Simulation summary

At the HSE06 level, an interstitially incorporated O$_2$ molecule in amorphous InGaZnO$_4$ prepared by melt quenching at 270 K/ps (sites beside voids, averaged) (remark: a learned potential made the glass; not checked against measurements, and a related check on crystals missed) shows a charge-state transition level (2-/0) under the CBM of 0.57 eV, a charge-state transition level (-/0) under the CBM of 0.76 eV and a charge-state transition level (2-/-) under the CBM of 0.36 eV.